Computed values

oxygen vacancy (V_O) close to the interface between amorphous HfO2 and amorphous InGaZn4O7, d_int = 0.9 Å (in a-InGaZn4O7, from interface #2); TASK (remark: one site in one model; the same calculation in HSE06 missed its lab check); thermodynamic charge-state transition energy (+1/0) measured from the valence band top of amorphous InGaZn4O7 1.03 eV
O_i point defect near the interface of a-Al2O3 on a-InGaZn4O7, host a-Al2O3, depth from interface 2: 5.4 Å, bonded neighbors: 1 O at q = +2, 4 Al at q = -2; TASK (remark: one site in one model; a metastable level in HSE06; the glass itself may hold the carrier; not converged with the cell's size; its depth differs with its charge; the same calculation in HSE06 missed its lab check); thermodynamic charge-state transition energy (-1/-2) measured from the valence band top of amorphous InGaZn4O7 0.47 eV